Simulation summary

| compound | symmetry | functional | result |
|---|---|---|---|
| Al2As3In5P4 | R3m | DFT-PBEsol | transverse speed of sound in a polycrystal 2.656 km/s; elastic Debye temperature 301.6 K |
| CdCu2S3SiTe | Cm | MACE-MPA-0+D3(BJ) (machine-learned potential) | transverse speed of sound in a polycrystal 2.077 km/s; elastic Debye temperature 253.1 K |
| AgCu2GaO4 | I-42m | DFT-PBEsol | transverse speed of sound in a polycrystal 1.995 km/s; elastic Debye temperature 297.8 K |
| InGaAlAs3 | Cc | DFT-PBEsol | transverse speed of sound in a polycrystal 2.683 km/s; elastic Debye temperature 306.5 K; hole mass (harmonic mean over directions) 0.106 m_e |
| Co9CuPd2 | Immm | MACE-MPA-0 (machine-learned potential) | transverse speed of sound in a polycrystal 3.102 km/s; elastic Debye temperature 451.2 K |
| Al3Co4Si | P4/mmm | DFT-r2SCAN | transverse speed of sound in a polycrystal 4.329 km/s; elastic Debye temperature 641.6 K |
| AcCsSSe | P2/m | PET-OMat-S (machine-learned potential) | transverse speed of sound in a polycrystal 1.794 km/s; elastic Debye temperature 177.4 K |
| Pb2S3Sr | Immm | SOGGA11 | transverse speed of sound in a polycrystal 2.127 km/s; elastic Debye temperature 235.5 K |
| LaPt2Y | Amm2 | DFT-PBEsol | transverse speed of sound in a polycrystal 1.668 km/s; elastic Debye temperature 196.9 K |
| La4Ni3PtBi4 | P-43m | DFT-PBEsol | transverse speed of sound in a polycrystal 2.029 km/s; elastic Debye temperature 230.4 K |
| ordered AlP0.25As0.75 | R3m | DFT-PBEsol | transverse speed of sound in a polycrystal 3.476 km/s; elastic Debye temperature 409.3 K |
| AlAsGaSb | Pmc21 | DFT-PBEsol | transverse speed of sound in a polycrystal 2.660 km/s; elastic Debye temperature 298.5 K |